DFT results

| compound | symmetry | system | functional | remark | result |
|---|---|---|---|---|---|
| FeSi | Pm-3m | -0.5% uniaxial strain along [001] | PBEsol | doubtful | mean magnitude of the group velocity on the Fermi surface 1.662 10⁵ m/s |
| BaZn2Al | Cmcm | - | r2SCAN | doubtful: it includes the strain energy of another functional's geometry | heat of formation -0.22 eV/atom |